Simulation summary

r2SCAN, for the best-conducting or the mean polarisation predicts that NbGeSb (P4/nmm) has a first plasmon energy E_p (best-conducting or mean polarisation) of 18.74 eV. r2SCAN, for the best-conducting or the mean polarisation predicts that Sr14C38P7 (P-3) (wavelength: 633, thickness: 10) has a first plasmon energy E_p (best-conducting or mean polarisation) of 1.86 eV. r2SCAN, for the best-conducting or the mean polarisation predicts that lutetium zirconium beryllium boride (LuZr2Be3B3) (P-6m2) has a first plasmon energy E_p (best-conducting or mean polarisation) of 18.73 eV. r2SCAN, for the best-conducting or the mean polarisation predicts that B2 PdAl (Pm-3m) has a first plasmon energy E_p (best-conducting or mean polarisation) of 2.38 eV. r2SCAN, for the best-conducting or the mean polarisation gives lutetium osmium germanide (LuOs2Ge2) (I4/mmm) (remark: above a zero of ε1 at 2.13 eV that is too damped to count) a first plasmon energy E_p (best-conducting or mean polarisation) of 20.36 eV. r2SCAN, for the best-conducting or the mean polarisation gives YSe2S (Cmcm) a first plasmon energy E_p (best-conducting or mean polarisation) of 3.50 eV. r2SCAN, for the best-conducting or the mean polarisation gives NaGa4 (I4/mmm) (wavelength: 221, thickness: 10) (remark: above a zero of ε1 at 1.38 eV that is too damped to count) a first plasmon energy E_p (best-conducting or mean polarisation) of 13.31 eV. PBEsol, for the best-conducting or the mean polarisation gives the Sr-Au compound Sr3Au2 (R-3) (wavelength: 633, thickness: 10) (remark: above a zero of ε1 at 3.64 eV that is too damped to count) a first plasmon energy E_p (best-conducting or mean polarisation) of 7.63 eV. r2SCAN, for the best-conducting or the mean polarisation predicts that silver copper gallium oxide (Ag2Cu2Ga6O9) (P2_1/m) (wavelength: 633, thickness: 10) has a first plasmon energy E_p (best-conducting or mean polarisation) of 2.16 eV. r2SCAN, for the best-conducting or the mean polarisation predicts that the Ca-Y-Pd compound CaY3Pd4 (Im-3m) (remark: above a zero of ε1 at 3.01 eV that is too damped to count) has a first plasmon energy E_p (best-conducting or mean polarisation) of 10.28 eV. r2SCAN, for the best-conducting or the mean polarisation predicts that Zr3CTe (Cmcm) has a first plasmon energy E_p (best-conducting or mean polarisation) of 18.22 eV. r2SCAN, for the best-conducting or the mean polarisation predicts that thallium yttrium oxide (TlY2O2) (I4/mmm) has a first plasmon energy E_p (best-conducting or mean polarisation) of 2.31 eV. r2SCAN, for the best-conducting or the mean polarisation predicts that NiAsS (P213) has a first plasmon energy E_p (best-conducting or mean polarisation) of 6.71 eV. PBEsol, for the best-conducting or the mean polarisation gives KGeTe (Cmcm) (wavelength: 633, thickness: 10) a first plasmon energy E_p (best-conducting or mean polarisation) of 11.16 eV. PBEsol, for the best-conducting or the mean polarisation gives the Pd-Cu-Zn-Sn compound Pd2Cu2Zn3Sn (R-3m) (wavelength: 800, thickness: 10) a first plasmon energy E_p (best-conducting or mean polarisation) of 12.79 eV. r2SCAN, for the best-conducting or the mean polarisation gives Mg6Ga2Ge (P-62m) a first plasmon energy E_p (best-conducting or mean polarisation) of 13.18 eV. PBE, for the best-conducting or the mean polarisation gives SrCd6Bi (P4/mmm) (wavelength: 633, thickness: 10) a first plasmon energy E_p (best-conducting or mean polarisation) of 8.39 eV. PBEsol, for the best-conducting or the mean polarisation gives LuHfSbTe (R3m) (wavelength: 800, thickness: 10) a first plasmon energy E_p (best-conducting or mean polarisation) of 16.86 eV. r2SCAN, for the best-conducting or the mean polarisation predicts that lithium copper antimonide (LiCuSb) (R-3m) has a first plasmon energy E_p (best-conducting or mean polarisation) of 2.61 eV. r2SCAN+rVV10, for the best-conducting or the mean polarisation predicts that mercury iodide (HgI4) (C222) (remark: above a zero of ε1 at 2.47 eV that is too damped to count) has a first plasmon energy E_p (best-conducting or mean polarisation) of 4.08 eV. r2SCAN+rVV10, for the best-conducting or the mean polarisation predicts that Ca2Cu2I (P-6m2) has a first plasmon energy E_p (best-conducting or mean polarisation) of 12.73 eV. r2SCAN, for the best-conducting or the mean polarisation gives AgSn5As3P (R3m) a first plasmon energy E_p (best-conducting or mean polarisation) of 15.90 eV. r2SCAN, for the best-conducting or the mean polarisation gives the Na-Li-Sn compound NaLi5Sn2 (P4/mmm) a first plasmon energy E_p (best-conducting or mean polarisation) of 2.02 eV. r2SCAN, for the best-conducting or the mean polarisation predicts that Ba4Sb5Br2 (I4/mmm) has a first plasmon energy E_p (best-conducting or mean polarisation) of 2.64 eV.